Computed values

[GGA-PBEsol] ZnAuPd in I4mm, No. 107: elastic constant C13 = 161.4 GPa, elastic constant C33 = 169.7 GPa, elastic constant C44 = 72.79 GPa, Drude plasma energy (mean over directions) = 6.983 eV, Drude plasma energy (in the basal plane) = 6.575 eV, Drude plasma energy (along c) = 7.735 eV
[GGA-PBEsol] GaAl3Sb4 in Pm: calculated smallest direct gap = 0.503 eV